DFT results

transition-state theory on r2SCAN+rVV10 predicts that one Ne atom in glassy SnO2 (at one cell's bottleneck, in a ring of 5 Sn and 5 O atoms, centred 1.64 Å from the nearest atom of the undisturbed glass, closest contact Ne to O 2.19 Å) (remark: not checked against measurements; a learned potential made the glass; uncertain by an order of magnitude or more; a real film may be far more permeable) has a log10 of the permeability in mol/(m s Pa) (that cell's, dilute gas, 25 °C) of -60.3, a log10 of the permeability in mol/(m s Pa) (that cell's, dilute gas, 200 °C) of -43.1 and a log10 of the permeability in mol/(m s Pa) (that cell's, dilute gas, 400 °C) of -34.4.

r2SCAN with semicore states gives an O atom (bonded to 2 In, 1 Ga and 1 Zn at 1.93 to 2.21 Å) in In-Ga-Zn oxide (amorphous, 2:3:1 metal atomic ratio) (pristine, quenched model 5) (remark: such values missed their lab check; a learned potential made the glass) a quadrupole coupling C_Q of ¹⁷O of -2.11 MHz.

rev-vdW-DF2 gives a single Fe atom adsorbed on bare Ge(100) in the p(2×2) asymmetric-dimer reconstruction (reacted surface configurations included) (remark: the same calculation in r2SCAN+rVV10 missed its lab check; may include a change of the surface itself; an atom lies within the surface; it reacts with the surface, and a lower structure may well be missing) a binding energy against the free atom (positive if bound) of 4.31 eV.

hybrid DFT (HSE06) predicts that a Zn vacancy complexed with a S-on-O substitution in wurtzite zinc oxide [P63mc] (charge +1, spin 1/2, about C1 symmetry, nucleus: O with 4 Zn at 1.92 to 1.99 Å, 3.15 Å from the atom with the most spin) has a principal ¹⁷O hyperfine value (smallest in size) of -2.80 MHz, a principal ¹⁷O hyperfine value (middle in size) of -3.00 MHz, a principal ¹⁷O hyperfine value (largest in size) of -13.5 MHz and a core-polarization part of the isotropic ¹⁷O hyperfine coupling of 2.79 MHz.

RPBE gives diffusion of the pair of substitutional S and a vacancy on Al sites along the coincidence interface of Al3Sc(111) with Ta-terminated WC-type TaN(0001) (matched at 1:4 surface cells, rotated by 0°, TaN strained by -1.6% and -1.6%) (remark: the same calculation in r2SCAN missed its lab check; an idealized interface) a segregation energy from the same defect in bulk Al3Sc (negative if bound) of -0.04 eV.

DFT (PBEsol) gives Ca,Nb co-doped antipolar orthorhombic Pbca HfO2 with 3.12% Ca and 6.25% Nb on the cation sites (zero pressure, one Hf29Nb2CaO64 SQS) (remark: not checked against measurements) a shortest edge of the pseudocubic cell of 4.989 Å, a middle edge of the pseudocubic cell of 5.049 Å and a longest edge of the pseudocubic cell of 5.218 Å.

optB88-vdW//rev-vdW-DF2 gives adsorbed SiCl3OH on tetragonal WSi2(112) (Si termination, 12.9 O/nm² preadsorbed) (cell cross-section 1.24 nm^2) (remark: the same calculation in rev-vdW-DF2 missed its lab check on clean surfaces; the surface itself rearranges; it may split as it lands; may include a further rebuilding of the surface) an adsorption energy (negative if bound) of -1.26 eV.

HISS gives an O-vacancy–2H complex near the interface of an Al2O3 overlayer on Al0.25Ga0.75N(0001) (interface 1, Al0.25Ga0.75N (0001) (Ga face)/amorphous Al2O3, d = 0.8 Å into the Al2O3) (remark: one site in one model; a nearby site is lower; a lower state of another sort isn't counted; a lower structure may be missing; not checked against measurements) a binding energy (positive if bound) relative to 2 free H atoms (charge +2 before and after) of 4.83 eV and a binding energy (positive if bound) relative to 2 free H atoms (Fermi level at mid-gap of Al0.25Ga0.75N) of 4.83 eV.

r2SCAN+rVV10 gives a C atom (in a molecule with no bond to the surface; bonded to 3 H and O; one of 3 alike) of intact adsorbed Si(nPr)(OMe)3 on β-Si3N4(0001) with 6.0 NH2 and 6.0 NH per nm² (coverage 0.67 per nm²) a bond length C-H of 1.09 Å, a bond length C-O of 1.42 Å and a height above the adsorbate-free surface's top heavy atom of 2.7 Å.

hybrid DFT (HSE06) gives a Re-on-Si substitution in alpha-quartz silica [P3221] (charge 0, spin 1/2, about C2 symmetry, nucleus: Si with 4 O at 1.61 to 1.62 Å, 3.11 Å from the atom with the most spin, mean of 2 alike) a net spin on the atom (in its Voronoi cell) of 0.005 electrons, a net s spin on the atom (in its PAW sphere) of 0.002 electrons, a net p spin on the atom (in its PAW sphere) of 0.003 electrons and a net d spin on the atom (in its PAW sphere) of 0.001 electrons.

r2SCAN ΔSCF on r2SCAN+rVV10 geometries gives a Hf atom (in Cl3Hf; bonded to 3 Cl, and to C of the surface) of the adsorbed product of the step C-H* + HfCl4 → C-HfCl3* + HCl on diamond(111), with one H on each top C atom (coverage 1.14 per nm²) (remark: its lab check passed, but had no case like this; its calibration, in a metal, may not carry over; the product may have lower forms; less sure, as electrons probably drifted into a level that the hole pulls down; less sure for a transition metal in a compound) a core-level Hf 4f7/2 binding energy (from the vacuum level of the adsorbate-free surface, calibrated to one measured line) of 21.52 eV.

DFT (r2SCAN) gives RuAl [Pm-3m] (in tension along [210], other stresses relaxed) a Young's modulus (at small strain) of 279 GPa.

r2SCAN-D4//ωB97X-D3(BJ) gives the gas-phase dissociation BMe2(CH2SiMe3) → BMe2 + CH2SiMe3 (remark: not checked against measurements) a bond dissociation energy at 0 K of 4.16 eV.

DD-PBE0 on r2SCAN geometries gives Sr interstitial in a-La2O3 (midgap Fermi level) (remark: not checked against measurements; a learned potential made the glass; this method may prefer other sites) a most stable charge state of 2 e.

RPBE//r2SCAN+rVV10 gives the ligand transfer F* + SiCl3(CH3) → Cl* + SiFCl2(CH3), which hands Cl to a top Li atom (originally bonded to 5 F) on (100) LiF surface (1.18 nm^2 surface supercell) (remark: r2SCAN+rVV10 missed its lab check on barriers; a lower path may exist; the product has a lower form) an overall barrier (largest rise from any state to a later one, desorption included) of 1.22 eV.

DFT (r2SCAN) gives a Zn atom (bonded to 4 O; 3.59 Å from the defect) at an O vacancy holding one H (charge -1; as H on metal; the missing O was bonded to 2 In, 1 Ga and 1 Zn; nearest metals Zn at 2.0 Å, In at 2.2 Å, In at 2.3 Å, Ga at 2.5 Å and Ga at 3.3 Å) in In-Ga-Zn oxide (amorphous, 4:1:1 metal atomic ratio) (remark: such values missed their lab check; a learned potential made the glass; it may ionize in a larger cell; metals trap two of the electrons, and in HSE06 such forms are almost never as stable as charge +1; the sign means little, as η is near 1) a quadrupole coupling C_Q of ⁶⁷Zn of -23.1 MHz and a field-gradient asymmetry η of 0.98.

RPBE on r2SCAN geometries gives the recoil ejection of F from the surface of bixbyite-structure In2O3(111) carrying 3.4 bridging F per square nanometre after fluorination (PKA: outermost F, 2 F-In bonds to the surface, polar angle 50° from the outward normal, random unblocked azimuth, 1.78 nm² cell, 0 K) (remark: not checked against measurements) a frozen-atom removal energy (to take neutral F far away with every atom frozen) of 4.61 eV.

hybrid DFT (HSE06) predicts that a Co-on-La substitution in A-type lanthanum oxide (charge 0, spin 2, about Cs symmetry, nucleus: La with 7 O at 2.33 to 2.76 Å, 3.34 Å from the atom with the most spin, mean of 2 alike) (remark: hardly checked against measurements for such a metal; the isotropic part lacks core polarization) has a principal ¹³⁹La hyperfine value (smallest in size) of 5.38 MHz, a principal ¹³⁹La hyperfine value (middle in size) of 5.51 MHz and a principal ¹³⁹La hyperfine value (largest in size) of 8.27 MHz.

ωB97M-V//ωB97X-D3(BJ) gives the gas-phase ion-pair formation e⁻ + Co(acac)(C2H4) → Co(acac)⁻ + C2H4⁺ + e⁻ (acac: acetylacetonato) (remark: not checked against measurements) a thermochemical threshold energy at 0 K of 11.48 eV.

DFT (r2SCAN) predicts that an isolated [100] nanowire with a diameter of 1.5 nm, made of Al3Os2 [I4/mmm] (40 atoms/cell, cell formula Al24Os16) (remark: magnetic here, unlike the bulk, perhaps spuriously; functionals differ widely on its moments; its moments gain little, and may vanish with more k-points) has a density of states at the Fermi level of 0.379 states/(eV atom).

rev-vdW-DF2 predicts that the reaction Ir(EtCp)(cod)* → Ir(cod)* + (EtCp)* on Ir(211) precovered with 7.7 NH per nm² (1.82 nm² cell, cod: 1,5-cyclooctadiene) (remark: this method missed its lab check on clean surfaces' barriers; the saddle has no imaginary mode on a rigid slab; any barrier to entering the layer is left out; DFT didn't follow the whole path) has an energy of the transition state relative to the gas-phase reactant of 0.11 eV.

optB86b-vdW on r2SCAN geometries predicts that Li diffusing by the vacancy mechanism in Pd2Si (palladium silicide) [P-62m] (substitutional on the Pd site, paired with V_Pd) (remark: not checked against measurements; the whole cell distorts, so it may depend on the cell's size; activation energies built on it missed their lab check) has a migration barrier (within the (001) plane) of 1.31 eV, a upper bound on the migration barrier (in all three dimensions) of 1.41 eV and a top of the highest hop in which the guest moves (above the lowest guest-vacancy pair) of 0.81 eV.

transition-state theory on r2SCAN+rVV10 gives the reaction Pb (adatom) + Si (top layer) → Pb (top layer) + Si (adatom) (an adatom's exchange into the top layer) on clean strained-Si (001) surface (2×1, +1.5% in-plane strain) (periodic surface cell, 2.44 nm²) (remark: not checked against measurements; a bare dimer is flat rather than buckled in some state; a structure isn't fully relaxed; its electronic state is in doubt; on this stretched face a flat dimer may be lower) a log10 of the rate constant of crossing the barrier in s⁻¹ (400 °C) of -0.2, a log10 of the rate constant of crossing the barrier in s⁻¹ (600 °C) of 2.9, a log10 of the rate constant of crossing the barrier in s⁻¹ (800 °C) of 4.8 and a log10 of the rate constant of crossing the barrier in s⁻¹ (1000 °C) of 6.2.

PBE0-D3(BJ)//ωB97X-D3(BJ) gives the gas-phase proton-transfer reaction W(NH2)Cl4 + NH3 → W(NH2)2Cl3 + HCl (remark: the same calculation in ωB97M-V missed its lab check on activation energies; strong spin-orbit coupling is left out) an activation enthalpy at 298 K (from separated reactants, doublet path) of 20.1 kJ/mol.